GGA-PBE run on In4PN3 (space group P-43m), Ge substituting for P, 1 in 4 finished: ΔE_sub = 2.14 eV
GGA-PBE run on Al8 Ba1 Sr1 (space group C2/m), Zn at the Al position (Zn_{Al}) (site 3 of 3), 1 out of 24 finished: ΔE_sub = -0.20 eV
r²SCAN run on CsCl-type ruthenium aluminide, vanadium at the Al position, 1 out of 16 finished: ΔE_sub = -0.15 eV
GGA-PBEsol run on Mo1 N2 Ti1 (space group P-6), W at the Mo position (W_{Mo}) (site 1 of 3), 1 out of 9 finished: ΔE_sub = 0.11 eV